Simulation summary

compound, space group, case, method, result
Pd5Cu2, C2/m, -, PET-OMat-S (machine-learned potential), Voigt–Reuss–Hill shear modulus 44.54 GPa; Young's modulus (Voigt–Reuss–Hill average) 121.9 GPa; Poisson's ratio (Voigt–Reuss–Hill average) 0.368; polycrystalline P-wave velocity 4.437 km s⁻¹; transverse acoustic velocity vT in polycrystalline form 2.026 km s⁻¹; Debye characteristic temperature from elastic data 279.4 K
In3Ag3Mg2, No. 187, "Ag(Mg)^{0} (site 2 of 2), simulation box of 24 atoms", PBE, average outward displacement of the defect's nearest neighbors -0.014 Å; greatest distance moved by any host atom 0.061 Å